Formula & Space group & Case & Theory & Result \\
\hline
zirconium copper oxide (Zr$_{3}$CuO) & Cmcm & (010) facet & r²SCAN+rVV10 & work function Φ 3.72 eV \\
technetium arsenide (TcAs$_{4}$) & P$\bar{1}$ & - & evGW0 & calculated bandgap energy 0.34 eV \\
zirconium vanadium nitride (ZrVN) & P4/nmm & (001) facet & DFT-r2SCAN & r2SCAN E$_{ads}$(CO$_{2}$, molecular) -0.88 eV \\
cesium copper titanium selenide (Cs$_{2}$Cu$_{2}$TiSe$_{4}$) & P4$_{2}$/mcm & - & r²SCAN+rVV10 & net magnetization 0.00 μ_B/atom \\